* tetragonal Au1 F1 Pb1 Te1 [No. 129]: PBEsol (remark: doubtful) lattice constant c 9.997 Å